Computed values

We ran ωB97M-V/C-PCM//B3LYP-D4 on Si–Si bond scission by aqueous HF2⁻ in Si(OH)3-Si(SiH3)(GeH3)2 (SiGe cluster model) (with 3 extra explicit water molecules and 1 M etchant, via an associative route) (remark: this method missed its lab check) and found that its Gibbs energy ΔG of the post-reactive complex relative to the reactants at infinite separation (25 °C) is -97.6 kJ/mol.
We ran r2SCAN-D4/SMD//B3LYP-D4 on the reaction of HF with the zirconium silicate model compound ZrF3-OSi(OH)3 to break the Zr–O bond under aqueous conditions (3 additional explicit water molecules, 1 M etchant, pathway in which the metal first binds the incoming group) (remark: this method missed its lab check; includes the metal's uptake of water; the metal may hold too few waters; forms with a further bridge, which can be much lower, were left out) and found that its Gibbs energy ΔG of the post-reactive complex relative to the reactants at infinite separation (25 °C) is -86.7 kJ/mol.
When the cleavage of the Si–Ge bond by HF in water for the Si(OH)3-Ge(GeH3)3 cluster model of SiGe (with 3 extra explicit water molecules and 1 M etchant, via an associative route) is calculated with ωB97M-V/SMD//B3LYP-D4 (remark: this method missed its lab check), the Gibbs energy ΔG of the post-reactive complex relative to the reactants at infinite separation (25 °C) is -91.2 kJ/mol.
We ran PBE0-D3(BJ)/SMD//B3LYP-D4 on the aqueous cleavage of the Si-O bond of Si(OCH3)2(CH2OC(O)(CH2CH2CH3))-OCH3 by acid hydrolysis with H3O⁺ (with 3 extra explicit water molecules and 1 M etchant, via an associative route) (remark: this method missed its lab check; probably too high, as the hydronium must stay beside the bond) and found that its Gibbs energy ΔG of the post-reactive complex relative to the reactants at infinite separation (25 °C) is 17.2 kJ/mol.
We ran ωB97M-V/C-PCM//B3LYP-D4 on the aqueous cleavage of the Zr-N bond of Zr(OH)3-NHZr(OH)3 (a cluster model of the oxidised surface of a nitride of Zr) by HF2⁻ (3 further explicit waters, etchant at 1 mol/L, a path on which the metal first binds the new group) (remark: this method missed its lab check; includes the metal's uptake of water; the metal may hold too few waters; forms with a further bridge, which can be much lower, were left out) and found that its Gibbs energy ΔG of the post-reactive complex relative to the reactants at infinite separation (25 °C) is -347.1 kJ/mol.
When the aqueous cleavage of the Si-O bond of Si(OH)2-O in the ring Si(OH)2O(Si(OH)2O)3 (a cluster model of SiO2) by water (helped by H3PO4) (3 further explicit waters, etchant at 1 mol/L, associative path) is calculated with ωB97M-V/C-PCM//B3LYP-D4 (remark: this method missed its lab check), the Gibbs energy ΔG of the post-reactive complex relative to the reactants at infinite separation (25 °C) is 11.2 kJ/mol.
We ran ωB97M-V/SMD//B3LYP-D4 on the breaking of the Sc-O bond by aqueous F⁻ in scandium silicate modeled as the cluster Sc(OH)2(H2O)-OSi(OH)3 (3 additional explicit water molecules, 1 M etchant, pathway in which the metal first binds the incoming group) (remark: this method missed its lab check; includes the metal's uptake of water; the metal may hold too few waters; forms with a further bridge, which can be much lower, were left out) and found that its Gibbs energy ΔG of the post-reactive complex relative to the reactants at infinite separation (25 °C) is -45.5 kJ/mol.
When H3O⁺-assisted cleavage of the Si–O bond by HF in water for the SiF3-OSiF3 cluster model of SiO2 (associative reaction path, 1 M etchant as a preformed complex, 3 added explicit waters) is calculated with ωB97M-V/SMD//B3LYP-D4 (remark: this method missed its lab check), the Gibbs energy ΔG of the post-reactive complex relative to the reactants at infinite separation (25 °C) is 23.6 kJ/mol.
When the aqueous cleavage of the Si-N bond of Si(NH2)2F-N(SiH3)2 (a cluster model of silicon nitride) by water (helped by NH3) (3 further explicit waters, etchant at 1 mol/L, associative path) is calculated with LC-ωPBE-D3(BJ)/SMD//B3LYP-D4 (remark: this method missed its lab check), the Gibbs energy ΔG of the post-reactive complex relative to the reactants at infinite separation (25 °C) is -38.7 kJ/mol.
When the cleavage of the Ge–O bond by H3PO4 in water for the Ge(OH)3-OGe(OH)3 cluster model of GeO2 (with 4 extra explicit water molecules and 1 M etchant, via an associative route) is calculated with ωB97M-V/SMD//B3LYP-D4 (remark: this method missed its lab check), the Gibbs energy ΔG of the post-reactive complex relative to the reactants at infinite separation (25 °C) is 16.6 kJ/mol.
When HF2⁻-induced cleavage of the In-O bond in the In(OH)2(H2O)-OGa(OH)2(H2O) cluster model of an In, Ga, Zn or Sn oxide (e.g. IGZO or ITO), in aqueous solution (3 additional explicit water molecules, 1 M etchant, pathway in which the metal first binds the incoming group) is calculated with PBE0-D3(BJ)/SMD//B3LYP-D4 (remark: this method missed its lab check; includes the metal's uptake of water; the metal may hold too few waters; forms with a further bridge, which can be much lower, were left out), the Gibbs energy ΔG of the post-reactive complex relative to the reactants at infinite separation (25 °C) is -48.0 kJ/mol.
We ran LC-ωPBE-D3(BJ)/SMD//B3LYP-D4 on the aqueous-phase reaction Si(OH)3-Si(GeH3)3 + F⁻ (Si–Si cleavage, SiGe cluster model) (with 3 extra explicit water molecules and 1 M etchant, via an associative route) (remark: this method missed its lab check) and found that its Gibbs energy ΔG of the post-reactive complex relative to the reactants at infinite separation (25 °C) is -55.2 kJ/mol.